Computed values

C₄Nb₂Ti₃ [#12], (0 0 1)-oriented surface, 6.5 Å thin film by HISS → density of states within about 0.2 eV of the Fermi level 0.513 states/eV per atom